Calculated properties

CrRuIr2 in P4/mmm / r2SCAN / electric field gradient V<sub>zz</sub> at Ir: -4.76 ×10²¹ V/m² / η of the EFG at Ir: 0.55 / size of the Ir NMR quadrupolar coupling C<sub>Q</sub>: 93.8 MHz / frequency of the uppermost Ir NQR line: 49.2 MHz
orthorhombic K<sub>5</sub>AuO<sub>2</sub>At<sub>2</sub> in Pbam, No. 55 / r²SCAN+rVV10 / electric field gradient V<sub>zz</sub> at Au: -53.5 ×10²¹ V/m² / η of the EFG at Au: 0.12 / size of the Au NMR quadrupolar coupling C<sub>Q</sub>: 708 MHz / frequency of the uppermost Au NQR line: 355 MHz
YbPt2Si in Pnma / r2SCAN / electric field gradient V<sub>zz</sub> at Pt: -18.2 ×10²¹ V/m² / η of the EFG at Pt: 0.81 / η of the EFG at Si: 0.07
tetragonal Au<sub>2</sub>Al<sub>2</sub>Sn in I4/mmm, No. 139 / r2SCAN / electric field gradient V<sub>zz</sub> at Au: -17.1 ×10²¹ V/m² / η of the EFG at Au: 0.00 / size of the Au NMR quadrupolar coupling C<sub>Q</sub>: 227 MHz / frequency of the uppermost Au NQR line: 113 MHz